DFT results

formula	space group	case	method	valence angle ∠(O–H–Hf) [degrees]	d(H···O) to the closest acceptor that O–H points towards [Å]	donor–acceptor distance d(O···O) for the closest acceptor faced by O–H [Å]	O-H···O angle to the nearest acceptor that the O-H bond points toward [degrees]
m-hafnia	-	sulfur–hydrogen complex (S(O)–H(i)), charge +3, at a 3-fold site of O, C1 symmetry, atom: the defect's H, with 1 O and 1 Hf as neighbours	r2SCAN	69	1.89	2.57	124
hafnium orthosilicate	I4_1/amd, tetragonal	aluminum–hydrogen complex (Al(Si)–H(i)), charge 0, C1 symmetry, atom: the defect's H, with 1 O and 1 Hf as neighbours	r2SCAN	62	1.96	2.93	166